First-principles data

In3Mg8(100) in C2/m, #12, 9.6 Å thick film | mBEEF (remark: doubtful) | electronic density of states near the Fermi level (within about 0.2 eV) 0.551 states/eV per atom
andalusite (Al2SiO5), Ni substituting for Al (Ni_Al) (6-fold site), site fraction 1/8 | GGA-PBEsol | total spin magnetic moment of the cell 1 μ_B | maximum atom-resolved spin moment 0.769 μ_B
AsSe2 in C2, #5, 2D sheet, 2-layer slab | HSE06+D3 | calculated band-gap energy 2.31 eV
MgTeMoO6 in P21212, #18 | r2SCAN+rVV10 | median optical transition energy 7.292 eV